DFT results

Formula, Space group, Method, Result
Mn2 Ni1 Zn1(331) slab, Fm3̄m, r2SCAN, surface energy 1.71 J m-2
Be4 Ir1 Lu1, F4̄3m, r2SCAN, crystal density 9.81 g cm⁻³; cohesive energy (E_coh) 4.96 eV/atom
Cu15O12(AsO4)2, C2/m, r2SCAN, atomic volume 10.8 Å^3/atom
Cu3SnO5, Cm, r²SCAN+rVV10, crystal density 6.32 g cm⁻³; energy relative to competing phases 186 meV atom⁻¹; cohesive energy (E_coh) 4.35 eV/atom